| Formula | System | Method | Remark | Result |
|---|---|---|---|---|
| InGaZnO<sub>4</sub> quenched into the amorphous state at 3 K ps⁻¹ | Ga atom (neighbours O at 1.92, 1.97, 2.00, 2.02 and 2.06 Å; H at 1.72 Å; nearest metal Ga at 2.96 Å; 1.72 Å from the defect) at interstitial H (charge -1; as H on metal; nearest metals Ga at 1.7 Å, Zn at 1.8 Å, Ga at 2.5 Å, In at 2.9 Å and In at 3.2 Å) | LAK ΔSCF on r2SCAN geometries | not checked against measurements; a learned potential made the glass; usually not the lowest form at this charge; without the cell's charged background, about 0.2 eV higher per unit of positive charge | core-level Ga 2p binding-energy shift (relative to its element's mean in the defect-free film) -0.42 eV |
| hydroxyl-covered anatase TiO<sub>2</sub>(001) with a terminal OH density of 4.7 × 10¹⁴ cm⁻² | O atom (in C2F3O2; bonded to C; accepting an H bond from O) of the adsorbed product of the step OH* + CF3COOH → O2CCF3* + H2O, areal coverage of 0.78 per square nanometer | HSE06 ΔSCF on r2SCAN+rVV10 geometries | its lab check passed, but had no case like this; the real surface's full reconstruction is left out; the product may have lower forms | core-level O 1s binding energy (from the vacuum level of the adsorbate-free surface, calibrated to one measured line) 537.63 eV; core-level O 1s binding-energy shift (relative to the substrate's own line) 1.88 eV |